formula	symmetry	system	functional	remark	EA [eV]
FeWO$_{4}$Cl	P4/nmm, No. 129	sheet, 1 monolayer	HISS	not the ground state	5.65
InGa4NAs4	Cm	(010) surface, 7.8 Å film	PBEsol	-	3.98
(100)-oriented Cs$_{2}$NbSeCl$_{5}$ surface	I4mm, No. 107	thickness t = 3.6 Å	HSE12	-	3.68
CsRbPdS2	Imm2	(010) surface, 11.0 Å film	HSE06	-	3.03